First-principles data

| Crystal | Space group | System | Theory | Remark | Result |
|---|---|---|---|---|---|
| CdZn$_4$S$_2$Te$_3$ (0 1 0) | #8 | slab thickness = 4.2 Å | PET-OMat-S (machine-learned potential) | - | surface energy 0.2 J/m2 |
| LaAg$_2$Si$_2$ (1 0 0) | #139 | slab thickness = 4.3 Å | PBEsol | - | surface energy 1.4 J/m2 |
| FePt3Ni3 | R3m | (11-20) surface, 5.3 Å film | PBEsol | - | surface energy 2.4 J/m2 |
| triclinic NbS$_3$ | - | W atom occupying a Nb lattice site (site 2 of 2), substituted fraction x = 1/8 | vdW-DF2 | doubtful: it includes the strain energy of another functional's geometry | ΔE$_{sub}$ 2.4 eV |